rev-vdW-DF2//r²SCAN+rVV10 gives the reaction NH3 → NH2* + H* (dissociative adsorption) on clean Ru(0001) (1.01 nm² cell) (remark: not checked against measurements) an energy of adsorption before reaction, with negative values for bound states of -1.17 eV and a reaction energy with the separated reactants as the zero of energy, to the product of -1.33 eV.
r²SCAN+rVV10//rev-vdW-DF2 gives the cleavage of NH* to H* + N* on Mo(110) predosed to a coverage of 12.5 NH/nm² (1.12 nm² cell) (remark: not checked against measurements; the layer rearranges into a higher form than its reference, and a lower one may exist) a Δ_rE for separately adsorbed species of -0.24 eV.
r²SCAN+rVV10 predicts that the etch step CHF3(g) → CHF2 (on 1 Pt) + F (on 1 Pt) (CHF3 breaking its C-F bond) on clean Pt(111) (1.07 nm² cell) (remark: its electronic state is in doubt) has a r(F-C) at the TS, bond broken of 2.09 angstrom and a minimum possible magnitude of the TS imaginary frequency of 514 1/cm.
r²SCAN ΔSCF on r²SCAN+rVV10 geometries gives a surface In atom (bonded to 3 O and 3 F; 1.9 Å below the surface's top heavy atom; one of 3 alike) of fluorinated bixbyite In2O3(111), with 10.1 F per nm² (remark: its lab check passed, but had no case like this; one of several forms of this termination) a binding energy offset of the indium 3d5/2 photoemission peak from the substrate's own peak of 0.79 eV, an In 3d5/2 CLS in the initial-state approximation, relative to the substrate peak of 0.46 eV and a ΔBE_final(In 3d5/2) vs. substrate peak of 0.33 eV.